Formula, System, Functional, Remark, Result
a shorted capacitor of polar (Pca21) Hf0.5Zr0.5O2 (001) between Mo(110) electrodes, "8 cation planes thick, ordered alloy, bcc Mo strained to fit the film, abrupt single-domain model, polarization counted from cubic fluorite, with 1/2 N added for each outermost cation at its top interface, polarized toward the top interface, at the interface that the polarization points away from", r2SCAN+rVV10, not checked against measurements, height of the first electrode layer above the film's outermost cations 2.79 Å; rumpling of the electrode's first atomic plane 0.28 Å; total Bader charge in the interface-side half of the electrode slab 3.09 e/nm²; average net Bader charge of the outermost O in the film -1.24 e; largest outward offset of the film's O from its terminal cation layer 1.48 Å
short-circuited SrRuO3/PbTiO3/SrRuO3 (001) capacitor with a tetragonal P4mm film and SrO-terminated electrodes, "17 cation planes thick, ending in TiO2, cubic perovskite SrRuO3 strained to fit the film, abrupt single-domain model, with Zr in place of all the outermost cations at its top interface, polarized away from the top interface, at the interface that the polarization points toward", r2SCAN+rVV10, not checked against measurements, height of the first electrode layer above the film's outermost cations 1.94 Å; rumpling of the electrode's first atomic plane 0.28 Å; total Bader charge in the interface-side half of the electrode slab -0.05 e/nm²; average net Bader charge of the outermost O in the film -1.29 e; largest outward offset of the film's O from its terminal cation layer -0.19 Å
short-circuited TiN(111)/Hf0.5Zr0.5O2(001)/TiN(111) capacitor with a polar Pca2_1 film and Ti-terminated electrodes, "8 cation planes thick, ordered alloy, rock-salt TiN strained to fit the film, abrupt single-domain model, polarization counted from cubic fluorite, with 1/2 N added for each outermost cation at its top interface, polarized toward the top interface, at the interface that the polarization points away from", r2SCAN+rVV10, not checked against measurements, height of the first electrode layer above the film's outermost cations 2.77 Å; rumpling of the electrode's first atomic plane 0.16 Å; total Bader charge in the interface-side half of the electrode slab 6.07 e/nm²; average net Bader charge of the outermost O in the film -1.40 e; largest outward offset of the film's O from its terminal cation layer 1.65 Å
a shorted capacitor of wurtzite AlN (0001) between N-ended VN(111) electrodes, "8 cation planes thick, rock-salt VN strained to fit the film, abrupt single-domain model, at the interface that the polarization points away from", r2SCAN+rVV10, not checked against measurements; the electrode is strained by up to 5.6%; an electrode reconstructed, height of the first electrode layer above the film's outermost cations 3.15 Å; rumpling of the electrode's first atomic plane 1.57 Å; total Bader charge in the interface-side half of the electrode slab 2.81 e/nm²; average net Bader charge of the outermost N in the film -2.05 e; largest outward offset of the film's N from its terminal cation layer 0.64 Å